Simulation summary

When N substituting for O (N$_\text{O}$) in quartz (O$_2$Si) (P3$_2$21) is calculated with r²SCAN with HSE06 band edges, the number of singly occupied orbitals in the +1 charge state is 2, the number of singly occupied orbitals in the 0 charge state is 1 and the number of singly occupied orbitals in the -1 charge state is 0.00.